| crystal | symmetry | case | expt. | method | remark | result |
|---|---|---|---|---|---|---|
| Ti6Si8SbSe | Imm2, orthorhombic | (001) slab | - | DFT (r2SCAN) | - | surface energy σ 0.33 J/m² |
| majindeite (Mg2Mo3O8) | - | - | - | r2SCAN+U | - | net spin moment 0.00 Bohr magnetons per atom |
| SrB3C3 clathrate | - | - | - | DFT (r2SCAN) | - | net spin moment 0.00 Bohr magnetons per atom |
| Sn32GeS7F48 | R3 | - | - | DFT (r2SCAN) | - | formation enthalpy -1.98 eV per atom |
| CaWO4 | I41/a, tetragonal | Cl_{i} defect | - | r2SCAN, against HSE06's band edges | - | E_C − E_D 3.34 eV; acceptor energy level E_A measured from the top of the valence band 2.34 eV; deepest defect level measured from the nearest band edge 2.34 eV |
| RbY21Ni14Si14Cl14 | P-3 | - | - | r2SCAN+rVV10 | - | calculated density 4.06 g/cm3; signed distance to the hull of all other phases (positive above) -41 meV/atom; cohesive energy E_c 5.28 eV per atom; density of states at the Fermi level 0.27 per eV per atom |
| MnAs4O7 | P1, triclinic | neutral V_{O} defect, in the oxygen-rich limit | - | r2SCAN+U | - | E_form 3.16 eV |
| Na11La3H8O6 | Cmmm, orthorhombic | site: La1 | - | r2SCAN+U ΔSCF, scaled to measurement | - | estimated position of the lowest-energy 4f–5d absorption of trivalent cerium 2.31 eV |
| SrLaMnSbO6 | Pc, monoclinic | - | - | r2SCAN+U | - | net spin moment 0.00 Bohr magnetons per atom |
| Sr3CuP2 | P3m1, trigonal | - | - | r2SCAN+rVV10 | - | volume per atom 30.6 Å³/atom |
| RuW2Se4 | P-1, triclinic | - | - | r2SCAN+rVV10 | - | B_0 57 GPa |
| (NH4)3RbSn4Cl8F4 | P1, triclinic | (101) slab | - | DFT (r2SCAN) | perhaps lowered by a distortion | surface energy σ 0.13 J/m² |
| LiTlBaMgCrO4(AsO4)(PO4) | P-3, trigonal | - | - | DFT (r2SCAN) | - | formation enthalpy -2.12 eV per atom |
| CaRh2B2 | Fddd, orthorhombic | (111) slab | - | DFT (r2SCAN) | - | surface energy σ 1.45 J/m² |
| La3CNCl2 | R3m, rhombohedral | - | - | r2SCAN+rVV10 | - | calculated density 5.14 g/cm3; signed distance to the hull of all other phases (positive above) 182 meV/atom; cohesive energy E_c 5.60 eV per atom |
| Sc11Mg4Hf5As20 | I4/m, tetragonal | H_{i} defect | - | DFT (r2SCAN) | - | H binding energy (one added atom) -1.07 eV; partial atomic volume of a single added H atom 2.3 Å^3; net cell magnetic moment change ΔM for one added H atom 0.00 μ_B |
| TlMgF3 | Pm-3m, cubic | - | - | G0W0@r2SCAN | - | calculated QP gap at the G0W0 level 7.02 eV |
| Mn8Ge2B3 | Pmmn, orthorhombic | - | - | DFT (r2SCAN) | - | calculated band gap E_g 0.00 eV |
| K12Hg2BiTe5 | R3m, rhombohedral | - | - | hybrid DFT (HSE06) | - | calculated E_g (direct) 1.63 eV |
| Hf5Ge4 | Pnma | (101) surface | - | the study of adsorption in HSE06+D4 (starting from r2SCAN's structures) | - | ΔE_ads of H (HSE06-D4) -1.41 eV |
| MgZr4Ni4Cu2Pb4Sn | I-4, tetragonal | - | - | r2SCAN+rVV10 | - | calculated band gap E_g 0.28 eV |
| La2Os3B5 | C2 | - | - | r2SCAN+rVV10 | - | calculated density 10.57 g/cm3; cohesive energy E_c 6.87 eV per atom; density of states at the Fermi level 0.376 per eV per atom |
| TlCoRhO4 | Pnma, orthorhombic | - | - | DFT (r2SCAN) | - | B_0 61 GPa |
| TaNbSnC | R-3m, rhombohedral | - | - | DFT (r2SCAN) | - | formation enthalpy -0.42 eV per atom |
| OsGe2 | C2/m, monoclinic | - | density 11.9 g/cm³ (monoclinic, X-ray density) | DFT (r2SCAN) | - | calculated density 11.83 g/cm3; signed distance to the hull of all other phases (positive above) -11 meV/atom; cohesive energy E_c 5.35 eV per atom; density of states at the Fermi level 0.09 per eV per atom |
| CaY4O4TeF4 | P4/mmm, tetragonal | - | - | DFT (r2SCAN) | - | net spin moment 0.00 Bohr magnetons per atom |
| La2Po2O7 | Fd-3m | - | - | DFT (r2SCAN) | - | calculated density 7.64 g/cm3; signed distance to the hull of all other phases (positive above) -31 meV/atom; cohesive energy E_c 5.21 eV per atom |
| LaAg2AlS4 | I222 | - | - | r2SCAN+rVV10 | - | B_0 64 GPa |
| Pt10As3Te17 | P-1, triclinic | treated as non-magnetic | - | DFT (r2SCAN) | - | formation enthalpy -0.40 eV per atom |
| K2(NO2)(NO3) | P-1 | (10-1) surface | - | DFT (r2SCAN) | perhaps lowered by a distortion | surface energy σ 0.20 J/m² |
| ordered MgBe3Te1.5Se2.5 | P1, triclinic | - | - | hybrid DFT (HSE06) | - | hole Fermi surface complexity factor (HSE06) 1.1; smallest principal hole effective mass (HSE06) 0.36 m₀; largest principal hole effective mass (HSE06) 1.32 m₀; HSE06 minimum direct VB1–VB2 splitting near the VBM 0.04 eV; assured valence-band Fermi surface complexity factor N_v*K* from HSE06 1.1; assured DOS mass m_d* for holes from HSE06 0.66 m₀ |
| Zn2Ta2NF11 | Cmmm | - | - | hybrid DFT (HSE06) | - | calculated band gap E_g 4.93 eV |